Simulation summary

## (010)-oriented marcasite-type CrSb₂ surface, t_film = 6.9 Å
DFT (PBEsol) results
remark: not the ground state
density of states within about 0.2 eV of the Fermi level: 0.703 states/eV per atom
spin polarisation near the Fermi level: 44.26 %
largest spin moment on one atom: 3.432 μB

## Ta₆CN₂ in P312, #149
DFT-LDA results
density of states within about 0.4 eV of the Fermi level: 0.302 states/eV per atom
energy of mixing from Ta2N and Ta2C in the P-31m structure: -28.51 meV/atom

## (001)-oriented TiO₂ surface in Pnma, #62, t_film = 9.0 Å
DFT (PBEsol) results
electron affinity: 4.01 eV
experiment: TiO2 (rutile, P42/mnm): electron affinity = 3.9 eV (approximate)

## RuCuAl4 in R-3m, neutral Ru-on-Cu antisite, 24-atom cell
DFT (PBEsol) results
density of states within about 0.4 eV of the Fermi level: 0.448 states/eV per atom

## Ga₅InTe₅Se in Cm, #8, two-dimensional (2D) nanosheet, 1L
HSE06@PBE results
remark: doubtful
electron affinity: 3.57 eV

## SiO₂ in I4̄, #82
HSE06@PBE results
calculated widest gap near the Fermi level: 7.447 eV
calculated gap between filled and empty levels: 7.447 eV
experiment: SiO2 (amorphous): band gap = 8.8 eV (photoconductivity threshold taken as the gap)

## CdGeO₃ in R3̄c, #167
PBEsol+D3(BJ) results
calculated widest gap near the Fermi level: 1.114 eV
calculated gap between filled and empty levels: 1.114 eV

## WZrN₂ in P6̄m2, #187
DFT (PBEsol) results
formation energy: -0.93 eV per atom

## Zn₂CdCaBr₈ in P1̄, #2
HSE06 hybrid DFT results
remark: doubtful: it includes the strain energy of another functional's geometry
energy of mixing from CdZnBr4 and CaZnBr4 in the C2/m structure: 2.330 meV/atom

## CuPt-ordered InGaSb2 in R3m
DFT (PBEsol) results
volume: 31.6 Å³ per atom

## AlV₂C MAX phase, C_Al×, 32-atom supercell, elemental reference states
DFT (PBEsol) results
formation energy: 4.24 eV

## (100)-oriented Al₂GaInN₄ surface in I4̄, #82, t_film = 4.6 Å
DFT (PBE) results
surface energy: 2.17 J/m²

## HfPtSSe3 in Pm, sheet, 2 layers
PBE+D3(BJ) results
remark: doubtful
ionization potential: 5.19 eV

## Y2GaInN4 in R-3m, (11-20) surface, 5.0 Å film
HSEsol results
ionization potential: 3.81 eV

## (001)-oriented orthorhombic FeB₄ surface, t_film = 7.5 Å
r2SCAN meta-GGA results
remark: doubtful: it includes the strain energy of another functional's geometry
surface energy: 2.64 J/m²

## Li₂GeSe₃ in Cc, #9
DFT (PBE) results
formation energy: -0.79 eV per atom

## MgSc2V2Cd in Cmmm, (100) surface, 3.8 Å film
DFT (PBEsol) results
density of states within about 0.2 eV of the Fermi level: 1.533 states/eV per atom

## NbBiC₂ in R3m, #160, two-dimensional (2D) nanosheet, layer count 2
DFT (PBE) results
remark: doubtful
work function: 5.80 eV

## Na4MoWO8 in F-43m
DFT (PBEsol) results
hole mass (harmonic mean over directions): 5.051 m_e
shear modulus (Hill average): 30.21 GPa
Young's modulus (Hill average): 76.70 GPa
highest zone-centre vibration of the computed cell: 923.7 cm⁻¹
energy of mixing from Na2WO4 and Na2MoO4 in the Fd-3m structure: -0.093 meV/atom
Poisson's ratio (Hill average): 0.269

## ZrHfS₂Se₂ in Pm, #6, Hfᵢ×, 24-atom supercell, elemental reference states
PBE+D3(BJ) results
formation energy: -1.50 eV

## (112̄0)-oriented HgCdSSe surface in P3m1, #156, t_film = 8.6 Å
DFT (PBE) results
electron affinity: 4.56 eV

## (112̄0)-oriented AgNaClBr surface in R3m, #160, t_film = 4.1 Å
HSE06 hybrid DFT results
calculated smallest direct gap: 4.379 eV

## Cd2Sn2AsP3 in C2, In substituting for Cd, 1 in 8
r2SCAN+rVV10 results
remark: doubtful: it includes the strain energy of another functional's geometry
substitution energy: 0.48 eV

## monoclinic ZrO2 in P21/c, La substituting for Zr, 1 in 8
DFT (PBE) results
net spin moment of the cell: 1 μB
largest spin moment on one atom: 0.162 μB